Calculated properties

| Formula | Symmetry | Case | Functional | Remark | Solute–vacancy binding enthalpy at 0 K (positive when the pair is bound) [eV] |
|---|---|---|---|---|---|
| AuAl₂ | #225 | vacancy-mediated migration of Mg, substituting for Al, as a complex with a vacant Al site | RPBE on r2SCAN geometries | not checked against measurements | 0.07 |
| TiSi₂ | #70 | vacancy-mediated migration of Ir, Ti-site substitutional–vacancy pair, vacancy also on the Ti site, a shortest and c longest axis | optB86b-vdW on r2SCAN geometries | not checked against measurements | 0.44 |
| RuSi | #221 | vacancy-mediated migration of vanadium, substituting for Si, as a complex with a vacant Si site | PBEsol on r2SCAN geometries | not checked against measurements; the lone guest isn't fully relaxed; a moment differs between the k-meshes | 0.11 |
| IrAl | #221 | vacancy-mediated migration of Li, substituting for Ir, as a complex with a vacant Ir site | RPBE on r2SCAN geometries | not checked against measurements; may not be converged with the cell's size | -0.08 |